Compound, Case, Functional, Remark, Principal ²⁹Si hyperfine value (smallest in size) [MHz], Principal ²⁹Si hyperfine value (middle in size) [MHz], Principal ²⁹Si hyperfine value (largest in size) [MHz]
4H-SiC, "fluorine–phosphorus complex (F_{i}–P_{Si}), 4H polytype, charge +1, spin 1/2, on the quasi-cubic site of Si, about C1 symmetry, nucleus: Si with 4 C at 1.86 to 1.90 Å, 1.9 Å from the atom with the most spin", hybrid DFT (HSE06), this charge is never the stable one; the isotropic part lacks core polarization, 12.6, 12.9, 14.9